Simulation summary

Calculations on Ta2RhCu (space group P4/mmm) with PET-OMat-S (machine-learned potential) yield an elastic constant C44 of 100.8 GPa, a Poisson's ratio (Hill average) of 0.366, a longitudinal speed of sound in a polycrystal of 4.329 km/s, a transverse speed of sound in a polycrystal of 1.991 km/s and an elastic Debye temperature of 267.8 K.
With PBEsol, we obtain for silver(I) phosphate (space group P-3m1) (ε_[11-20] = -0.5%, uniaxial) a lowest optical phonon at the zone centre (negative if imaginary) of 34.86 cm⁻¹.
In the lab, Se (hexagonal, P3121) shows a band gap of 1.74 eV (300 K, direct). With optB88-vdW, we obtain for selenium (space group Cmcm) a theoretical band gap of 0.58 eV.
With r2SCAN, we obtain for La6Sb3Se2S (space group C2/m) (ε_[010] = +1.5%, uniaxial) (remark: without LO-TO splitting) a highest zone-center phonon frequency of 194 cm⁻¹.
With r2SCAN, we obtain for InAuO2 (space group P63/mmc) a theoretical band gap of 0.29 eV.
With PBEsol, we obtain for MgZn2S3 (space group P-4m2) (remark: without LO-TO splitting) a highest zone-center phonon frequency of 407 cm⁻¹.
Calculations on Ba2Ga2Al2Se7S (space group Cm) with rev-vdW-DF2 yield an energy of mixing from BaGaAlS4 and BaGaAlSe4 in the P4/nbm structure of 1.834 meV/atom.
Calculations on In2GaAlSb3As (space group P1) with r2SCAN yield a formation energy of -0.28 eV per atom.
Experiment gives unstrained La2O3 (P-3m1) an electronic permittivity of 4 (refractive index squared) and a refractive index of 1.89 (at 2000 nm). Calculations on A-lanthanum(III) oxide (ε_[11-20] = +3%, uniaxial) with r2SCAN yield a lowest optical phonon at the zone centre (negative if imaginary) of 101.7 cm⁻¹, a mean electronic relative permittivity of 4.451 and a long-wavelength refractive index (mean over directions) of 2.110.
Calculations on CaBeZn2O4 (space group I-42m) with HSE06 yield a lowest optical phonon at the zone centre (negative if imaginary) of 157.8 cm⁻¹.
With PBEsol, we obtain for Gd6Ga2CO (space group Fm-3m) a net magnetic moment of 4.28 μB per atom.
Calculations on diantimony trioxide (space group P21/c) ((010) in-plane biaxial strain of -2.4%) with r²SCAN+D3(BJ) (remark: doubtful: it relaxed to a cell whose proportions differ from the given one's by over 8%) yield a lowest optical phonon at the zone centre (negative if imaginary) of 17.76 cm⁻¹.
With PBEsol, we obtain for TiHfGe (space group P4/nmm) a formation energy of -0.45 eV per atom.
Calculations on SiSO (space group I212121) with PET-OMAD-S (machine-learned potential) (remark: doubtful: the cell and its end members may not have kept one structure) yield an energy of mixing from SiS2 and SiO2 in the I-42d structure of 88.36 meV/atom.
With PBEsol+D3(BJ), we obtain for CH4 (space group I-43m) (at 2 GPa) a volume of 7.0 Å³ per atom.
Calculations on Ta2RuAl3 (space group P63/mmc) with revTPSS yield a density of states within about 0.4 eV of the Fermi level of 0.638 states/eV per atom.
With r2SCAN, we obtain for Rh2AlSi2 (space group P-3m1) a density of states within about 0.2 eV of the Fermi level of 0.235 states/eV per atom.
Calculations on Zr4CuGa (space group I422) with LDA (remark: doubtful: it includes the strain energy of another functional's geometry) yield a formation energy of -0.30 eV per atom.
Calculations on Cu2HgSiSe2S2 (space group Fmm2) with PET-MAD-S 1.6 (machine-learned potential) yield a transverse speed of sound in a polycrystal of 2.129 km/s and an elastic Debye temperature of 258.0 K.
Calculations on LuLiSSe (space group R-3m) with r2SCAN yield a hole mass (harmonic mean over directions) of 0.585 m_e.
Calculations on In2PAs (space group P3m1) with r2SCAN yield a lowest optical phonon at the zone centre (negative if imaginary) of 38.42 cm⁻¹.
With r²SCANh, we obtain for ordered Si0.5Sn0.5 (space group P63mc) ((0001) in-plane biaxial strain of -1%) a theoretical band gap of 1.08 eV.
With PET-OMat-S (machine-learned potential), we obtain for YCu2As2 (space group P-3m1) a lowest optical phonon at the zone centre (negative if imaginary) of 72.24 cm⁻¹.
With HSE06, we obtain for LaSeCl (space group Pnma) a theoretical band gap of 2.10 eV.
With HSE12s, we obtain for CaSrSi (space group F-43m) a theoretical smallest direct gap of 0.842 eV and a hole mass (harmonic mean over directions) of 0.611 m_e.
With HSEsol+SOC, we obtain for ZrPtS3Te (space group P3m1) (-0.5% biaxial strain in the (0001) plane) a theoretical smallest direct gap of 1.068 eV.
With HSE06, we obtain for TiRu2Pt2Al3 (space group P4mm) a formation energy of -1.09 eV per atom.
Calculations on CsKPdCl4 (space group Pmmm) ((001) in-plane biaxial strain of -3%) with HSE06 yield a theoretical band gap of 3.19 eV.
With r2SCAN, we obtain for NaRhS2 (space group P-3m1) (ε = +2% along [11-20], all other strain components zero) an energy relative to the unstrained cell of 3.538 meV/atom and a uniaxial stress, positive in tension of 3.144 GPa.
With LDA, we obtain for Cu2AgC3N3S3 (space group Cm) (remark: doubtful: it includes the strain energy of another functional's geometry) an energy of mixing from CuCNS and AgCNS in the R3m structure of 2.637 meV/atom.
When AlAs (F-43m) is measured, the smallest direct gap is 3.13 eV (Gamma-Gamma). Calculations on WZ aluminum arsenide with HSE06 yield a theoretical smallest direct gap of 2.549 eV.
Calculations on Sc2GaN3 (space group I4/mmm) (+2% (001) biaxial strain, out-of-plane dimension fixed) with MACE-MPA-0+D3(BJ) (machine-learned potential) yield an energy relative to the unstrained cell of 11.07 meV/atom and a mean in-plane stress, positive in tension of 7.723 GPa.